Simulation summary

- La₂Sc₂N₂O₃ [Cm]: hybrid DFT (HSE06) average distance between La and its 3 nearest neighbours 2.346 Å, average distance between Sc and its 3 nearest neighbours 2.126 Å